| Formula | Space group | System | Theory | Remark | Result | experimental value |
|---|---|---|---|---|---|---|
| rock-salt lutetium monobismuthide | - | (001) face, 6.2 Å thick layer | revPBE | doubtful | D(E) averaged from about 0.2 eV below to about 0.2 eV above E_F 0.092 states/eV per atom | - |
| tetragonal Cl1 Fe2 P1 | P4mm | 2D sheet, 3 layers thick | r2SCAN+rVV10 | doubtful | cleavage energy 0.48 J m⁻² | - |
| monoclinic Ge1 O4 Si1 | P21/c | - | PET-OMAD-S (machine-learned potential) | - | average volume per atom 8.6 Å³/atom | - |
| monoclinic Al1 Ga1 In1 P3 | Cm | - | DFT (PBE) | - | formation energy per atom -0.42 eV atom⁻¹ | - |
| rhombohedral Au2 Bi1 In1 Sb2 | R3m | - | PET-OMat-S (machine-learned potential) | - | formation energy per atom -0.05 eV atom⁻¹ | - |
| orthorhombic Mo1 Nb2 Se8 W1 | Pmm2 | neutral vacant Nb site (site 1 of 2), 24-atom cell, chemical potentials of the pure elements | r2SCAN+rVV10 | doubtful: it includes the strain energy of another functional's geometry | defect formation enthalpy ΔH_f 5.17 eV | - |
| rhombohedral Al1 In1 Sb2 | R3m | (11-20) face, 6.8 Å thick layer | HSE06@PBE | - | VBM depth below vacuum 5.04 eV | - |
| monoclinic Mo1 Si6 W2 | C2/m | neutral vacant W site, 27 atoms/cell | DFT (PBE) | - | D(E) averaged from about 0.4 eV below to about 0.4 eV above E_F 0.153 states/eV per atom | - |
| Pd | Fm-3m | - | DFT (PBE) | - | a-axis length 3.946 angstrom; ρ 11.51 g/cm³; mean nearest-neighbour (NN) spacing 2.790 angstrom; separation of the closest pair of atoms 2.790 angstrom | a = 3.88 Å, density = 12.02 g/cm³ (cubic, 293 K) |
| tungsten silicide | - | thin (110)-oriented layer, approximately 9 Å thick, with Ta on the outermost W sites | DFT (LDA) | - | work function 4.58 eV | - |
| CSi5 | P3m1 | neutral Si vacancy (site 5 of 5), 24-atom cell | DFT (LDA) | doubtful | D(E) averaged from about 0.4 eV below to about 0.4 eV above E_F 0.239 states/eV per atom | - |
| Zr2AlN MAX phase | - | C incorporated on the N sublattice, 1 of 8 replaced | SevenNet-l3i5 (machine-learned potential) | - | substitutional energy 1.52 eV | - |
| wurtzite boron nitride | - | (11-20) face, 6.4 Å thick layer | HSE06@PBE | - | conduction band minimum below the vacuum level 2.29 eV | BN (cubic, F-43m): electron affinity = -0.3 eV |
| Ag2InGaSe4 | I-4 | (100) surface, 6.0 Å film | DFT (PBEsol) | - | VBM depth below vacuum 5.50 eV | - |
| trigonal Ga1 In3 Se4 | P3m1 | neutral O interstitial, 32-atom cell, chemical potentials of the pure elements | SevenNet-0+D3(BJ) (machine-learned potential) | - | defect formation enthalpy ΔH_f -0.48 eV | - |
| tetragonal Ge1 Mg4 Si1 | P4/mmm | - | DFT (r2SCAN) | - | average volume per atom 21.3 Å³/atom | - |
| trigonal B1 Ga1 P2 | P3m1 | neutral P-on-Ga antisite defect, 36 atoms/cell | DFT (PBEsol) | - | calculated highest occupied to lowest unoccupied eigenvalue gap 0.142 eV | - |
| rock-salt zirconium(IV) carbide | Fm-3m | - | DFT (PBEsol) | - | D(E) averaged from about 0.4 eV below to about 0.4 eV above E_F 0.159 states/eV per atom | - |
| orthorhombic Mo1 Si4 W1 | Cmmm | (010) face, 15.7 Å thick layer | optB88-vdW | - | D(E) averaged from about 0.2 eV below to about 0.2 eV above E_F 0.281 states/eV per atom | - |
| triclinic Ge1 O8 Si2 Sn1 | P1 | - | DFT (PBE) | - | ΔE_mix vs. C2 GeSiO4 and C2 SnSiO4 -5.974 meV/atom | - |
| monoclinic yttrium orthotantalate | P2/c | (010) face, 16.1 Å thick layer | DFT (LDA) | - | VBM depth below vacuum 7.90 eV | - |
| HfZr5Au2Ag | Fmm2 | - | DFT (r2SCAN) | - | calculated energy gap 0.00 eV | - |
| trigonal Br2 Cd3 Cl6 Zn1 | P3m1 | - | PET-MAD-S 1.6+D3(BJ) (machine-learned potential) | - | elastic constant C44 6.59 GPa; highest zone-center phonon frequency of the computed cell 246.2 cm⁻¹ | - |
| carbon | - | Si substitutional in a sheet, 1 of 32 replaced | RPBE | doubtful | VBM depth below vacuum 4.16 eV | - |